First-principles data

PET-MAD, on structures that it relaxed and DFT didn't gives the (101) surface of anatase-type zirconia (remark: on (101), with the saddle 0.49 eV below the gas) a MLIP activation barrier Ea for H₂O dissociation from the gas phase at MLIP-optimized geometries of 0.00 eV.
PET-MAD, on structures that it relaxed and DFT didn't predicts that the (111) surface of ScGe₂VSe₆ in Fdd2 (remark: on the second side of (111), O next to Ge, H to Se) has a MLIP activation barrier Ea for H₂O dissociation from the gas phase at MLIP-optimized geometries of 0.50 eV, a MLIP activation barrier Ea for dissociation of adsorbed H₂O at MLIP-optimized geometries of 1.56 eV, a transition-state energy for H₂O dissociation (MLIP energies and geometries) of 0.50 eV and an E_ads(dissociated H₂O, adjacent fragments, MLIP//MLIP) of 0.49 eV.
PET-MAD, on structures that it relaxed and DFT didn't gives the (103) surface of NiPd₄Pt₈Al in P4/mbm (remark: on (103), with the saddle 0.17 eV below the gas) a MLIP activation barrier Ea for H₂O dissociation from the gas phase at MLIP-optimized geometries of 0.00 eV.
PET-MAD, on structures that it relaxed and DFT didn't gives the (010) surface of CsSc3O5 in Cmcm (remark: on (010), with the saddle 0.16 eV below the gas) a MLIP activation barrier Ea for H₂O dissociation from the gas phase at MLIP-optimized geometries of 0.00 eV.
PET-MAD, on structures that it relaxed and DFT didn't gives the (0001) surface of Zr₃₃PdAu₁₁C₃₀ in P-3 (remark: on the PdAu3 side of (0001), O next to Pd, H to Au and Pd) a MLIP activation barrier Ea for H₂O dissociation from the gas phase at MLIP-optimized geometries of 1.42 eV, a MLIP activation barrier Ea for dissociation of adsorbed H₂O at MLIP-optimized geometries of 1.72 eV and a transition-state energy for H₂O dissociation (MLIP energies and geometries) of 1.42 eV.
PET-MAD, on structures that it relaxed and DFT didn't gives the (011) surface of Cu₆AuO₈ in Immm (remark: on the first side of (011), with the saddle 0.76 eV below the gas) a MLIP activation barrier Ea for H₂O dissociation from the gas phase at MLIP-optimized geometries of 0.00 eV.
PET-MAD, on structures that it relaxed and DFT didn't predicts that the (110) surface of Li2RhBi in F-43m (remark: on (110), with the saddle 1.01 eV below the gas) has a MLIP activation barrier Ea for H₂O dissociation from the gas phase at MLIP-optimized geometries of 0.00 eV.
PET-MAD, on structures that it relaxed and DFT didn't gives the (100) surface of Ni11Pt20Cu4Au4Zn3 in Cmmm (remark: on (100), next to Au) a MLIP activation barrier Ea for H₂O dissociation from the gas phase at MLIP-optimized geometries of 1.49 eV, a MLIP activation barrier Ea for dissociation of adsorbed H₂O at MLIP-optimized geometries of 1.68 eV, a transition-state energy for H₂O dissociation (MLIP energies and geometries) of 1.49 eV and an E_ads(dissociated H₂O, adjacent fragments, MLIP//MLIP) of 1.06 eV.
PET-MAD, on structures that it relaxed and DFT didn't predicts that the (001) surface of Sc₃SiB₆ in Pmma (remark: on (001), nearest to Si) has a MLIP activation barrier Ea for H₂O dissociation from the gas phase at MLIP-optimized geometries of 0.28 eV, a MLIP activation barrier Ea for dissociation of adsorbed H₂O at MLIP-optimized geometries of 0.82 eV and a transition-state energy for H₂O dissociation (MLIP energies and geometries) of 0.28 eV.
PET-MAD, on structures that it relaxed and DFT didn't gives the (0001) surface of Hf5N6 in P-3m1 (remark: on (0001), with the saddle 0.21 eV below the gas) a MLIP activation barrier Ea for H₂O dissociation from the gas phase at MLIP-optimized geometries of 0.00 eV.